compound; space group; case; functional; remark; result
Nb3Au2; No. 139; -; TM; -; density of states within about 0.2 eV of the Fermi level 0.677 states/eV per atom
CoPt2Ni5; No. 139; -; WC; -; "density of states within about 0.2 eV of the Fermi level 1.348 states/eV per atom; spin polarisation near the Fermi level -69.53 %; largest spin moment on one atom 1.879 μB"
CeInOSe2; No. 129; -; DFT-PBEsol; -; "density of states within about 0.2 eV of the Fermi level 1.703 states/eV per atom; spin polarisation near the Fermi level 80.02 %; largest spin moment on one atom 0.474 μB"
CaLaRu4Ge4; No. 123; -; HSEsol; -; density of states within about 0.2 eV of the Fermi level 0.315 states/eV per atom
Ni5PbSi; No. 123; -; TM; -; density of states within about 0.2 eV of the Fermi level 0.250 states/eV per atom
ScNi4Cu; No. 216; -; OFR2; -; density of states within about 0.2 eV of the Fermi level 1.033 states/eV per atom
AuCuPS4; I-4; -; DFT-PBEsol; -; density of states within about 0.2 eV of the Fermi level 0.559 states/eV per atom
Zr2Nb2Si3; No. 12; -; r²SCAN+rVV10; -; density of states within about 0.2 eV of the Fermi level 0.400 states/eV per atom
CrCo3S4; No. 215; under biaxial strain of +2% in the (001) plane, other dimensions fixed; v2-sregTM; doubtful: the average over energy may be far from the value at the Fermi level itself, and can even change the other way; density of states within about 0.2 eV of the Fermi level 0.918 states/eV per atom
ordered Ge0.8Si0.2C; No. 8; uniaxial [010] strain of +1.5%; GFN1-xTB (tight binding); -; density of states within about 0.2 eV of the Fermi level 0.115 states/eV per atom
CuCo5; No. 65; under biaxial strain of +2.25% in the (100) plane, other dimensions fixed; DFT-PBEsol; -; "density of states within about 0.2 eV of the Fermi level 1.092 states/eV per atom; spin polarisation near the Fermi level -68.87 %; largest spin moment on one atom 1.737 μB; energy relative to the unstrained cell 15.59 meV/atom; mean in-plane stress, positive in tension 9.796 GPa"
FePd2Ni; P2/m; -; DFT-HSE06; -; "density of states within about 0.2 eV of the Fermi level 0.305 states/eV per atom; spin polarisation near the Fermi level -33.26 %; largest spin moment on one atom 3.449 μB"
BaCuZn2; No. 63; uniaxially strained by +1.5% along [100], zero transverse strain; DFT (LDA); -; density of states within about 0.2 eV of the Fermi level 0.512 states/eV per atom
CrMn3Ni2; No. 38; external pressure of 4 GPa; SCAN; -; density of states within about 0.2 eV of the Fermi level 1.214 states/eV per atom
VAu3; No. 221; -; DFT-HSE06; -; "density of states within about 0.2 eV of the Fermi level 0.353 states/eV per atom; spin polarisation near the Fermi level 7.33 %; elastic constant C11 163.6 GPa; elastic constant C12 112.6 GPa; elastic constant C44 40.56 GPa; largest spin moment on one atom 2.739 μB"
MnNbZn4; No. 216; -; DFT-PBEsol; -; "density of states within about 0.2 eV of the Fermi level 0.705 states/eV per atom; spin polarisation near the Fermi level 53.65 %; largest spin moment on one atom 2.339 μB"